Compound; Case; Method; Remark; Initial-state Ga 1s core-level shift (CLS) from the mean Ga binding energy in the defect-free film [eV]; Initial-state chemical shift of the Ga 1s XPS binding energy from the same atom's defect-free value [eV]
amorphous Ga₂O₃ (a-Ga₂O₃); "Ga atom (bonded to 5 O; 3.30 Å from the defect) at interstitial H (charge -1; as a hydroxyl; nearest metals Ga at 2.5 Å, Ga at 2.5 Å, Ga at 2.8 Å, Ga at 3.0 Å and Ga at 3.0 Å)"; r2SCAN; "not checked against measurements; a learned potential made the glass; metals trap two of the electrons, and in HSE06 such forms are almost never as stable as charge +1; includes a lasting rearrangement of the glass; without the cell's charged background, about 0.2 eV higher per unit of positive charge; with the core hole its sign may differ"; -0.17; 0.03
a-InGaZnO (In:Ga:Zn = 1:3:2); "Ga atom (bonded to 5 O; 2.93 Å from the defect) at an O vacancy holding one H (charge +1; as H on metal; the missing O was bonded to 3 Ga and 1 Zn; nearest metals Ga at 1.8 Å, Ga at 2.2 Å, Ga at 2.3 Å, Zn at 2.3 Å and Ga at 2.9 Å)"; r2SCAN; "not checked against measurements; a learned potential made the glass; without the cell's charged background, about 0.2 eV higher per unit of positive charge; with the core hole its sign may differ"; 0.24; 0.14
amorphous InGaZnO₄ (a-InGaZnO₄); "Ga atom (bonded to 4 O; 3.95 Å from the defect) at an O vacancy holding one H (charge +1; as H on metal; the missing O was bonded to 1 Ga and 2 Zn; nearest metals Zn at 1.9 Å, Zn at 2.1 Å, Ga at 2.1 Å, Zn at 2.8 Å and In at 3.3 Å)"; r2SCAN; "not checked against measurements; a learned potential made the glass; includes a lasting rearrangement of the glass; without the cell's charged background, about 0.2 eV higher per unit of positive charge; with the core hole its sign may differ"; -0.15; -0.38
a-InGaZnO (In:Ga:Zn = 2:1:3); "Ga atom (bonded to 4 O; 3.95 Å from the defect) at an O vacancy holding two H (charge +2; as one H on metal and a hydroxyl; the missing O was bonded to 1 In and 3 Zn; nearest metals Zn at 1.7 Å, Zn at 2.2 Å, Zn at 2.2 Å, In at 2.5 Å and Zn at 3.0 Å)"; r2SCAN; "not checked against measurements; a learned potential made the glass; without the cell's charged background, about 0.2 eV higher per unit of positive charge; with the core hole its sign may differ"; 0.30; -0.03